Simulation summary

Crystal, Space group, System, Functional, Remark, Result
Li2TlAsO4, No. 121, -, r2SCAN+rVV10, -, average electron effective mass 0.75 m₀
Hf2SnPtSe8, No. 10, +1.2% uniaxial strain along [100], r2SCAN+rVV10, -, "electronic density of states near the Fermi level (within about 0.4 eV) 0.219 states/eV per atom; elastic strain energy 0.793 meV atom⁻¹; σ (uniaxial, tension positive) 0.944 GPa"
InAuI2, No. 12, -0.5% uniaxial strain along [100], MACE-MPA-0 (machine-learned potential), -, "elastic strain energy 0.010 meV atom⁻¹; σ (uniaxial, tension positive) -0.016 GPa"
Li2YScI8, No. 12, -, rev-vdW-DF2, doubtful: it includes the strain energy of another functional's geometry, heat of formation -1.60 eV per atom
WRu2Ni, No. 123, -, DFT (r2SCAN), -, cell volume per atom 13.3 Å^3/atom
NbSnS2Se2, No. 187, at 0.5 GPa, rVV10, -, minimum optical phonon frequency ω_min at the Γ point (imaginary modes negative) 22.49 cm⁻¹
SnGe4Si, No. 44, -, DFT (r2SCAN), without LO-TO splitting, maximum zone-center phonon frequency (no LO-TO splitting) 376 cm⁻¹
sinoite (Si2N2O), -, -, PET-OMAD-S (machine-learned potential), -, mean κ_lat (T = 300 K) 66.03 W/m-K; orientation-averaged phonon thermal conductivity at 300 K for isotopically pure material 67.01 W/m-K